Compound	Space group	Method	Formation enthalpy [eV per atom]
CeRhCd$_2$	Cmcm	DFT-r2SCAN	-0.56